We ran transition-state theory on r2SCAN+rVV10 (no better than guessing on published processes) on the initial uptake of (cyclopentadienyl)tris(dimethylamido)hafnium after the inhibitor bis(dimethylamino)dimethylsilane (100 Pa; a full layer wherever it stays) on bare W(110) surface relative to amorphous SiO2 with 4.1 OH nm⁻² (under 10 Pa of precursor) (remark: this method missed its lab check on sticking probabilities; first steps on ideal surfaces, not a film's selectivity; one patch of a glass that a learned potential made; the slab has a lower form; this approach missed its lab check on selectivity; uptake on SiO2 is rough; uptake on W(110) is rough) and found that its log10 of the uptake rate ratio of W(110) to SiO2 at 150 °C is -9.2, its log10 of the uptake rate ratio of W(110) to SiO2 at 250 °C is -7.7 and its log10 of the uptake rate ratio of W(110) to SiO2 at 350 °C is -6.8.